First-principles data

We ran r²SCAN+rVV10 on one H2 molecule in amorphous WO3 (remark: not checked against measurements; a learned potential made the glass; its cells are open ones, with large voids; in some cells a lower path may be missing, or a structure isn't fully relaxed, or the top is approximate, as no saddle converged) and found that its barrier to diffusion (highest point of the easiest path through the glass, relative to the lowest site, median over 3 cells) is 0.08 eV and its barrier to diffusion with zero-point energy (highest point of the easiest path through the glass, relative to the lowest site, median over 3 cells) is 0.04 eV.
We ran rev-vdW-DF2 on r²SCAN+rVV10 geometries on one Ne atom in amorphous Al2SiO5 (remark: not checked against measurements; a learned potential made the glass; in some cells counted from a lower form of the glass) and found that its barrier to diffusion (highest point of the easiest path through the glass, relative to the lowest site, median over 5 cells) is 1.66 eV.
When one He atom in glassy Ta3N5 (at one cell's bottleneck, in a ring of 4 Ta and 4 N atoms, centred 1.66 Å from the nearest atom of the undisturbed glass, closest contact He to N 1.94 Å) is calculated with r²SCAN on r²SCAN+rVV10 geometries (remark: not checked against measurements; a learned potential made the glass; counted from a lower form of the glass), the barrier to diffusion (highest point of the easiest path through the glass, relative to the lowest site) is 1.64 eV.